Calculated properties

Calculations on TiMnH (titanium manganese hydride) [P4/mmm] (u: 4.2, j: 0.57, double counting: fixed, bands: r2scan, kelvin: 600) with r²SCAN+DMFT at 600 K with U = 4.2 eV, J = 0.57 eV and a fixed double counting yield a magnetic ions' share of the states at the poorer edge of the gap by DMFT, taken as 0 if there is no gap or a wide band sets it of 0.00 %.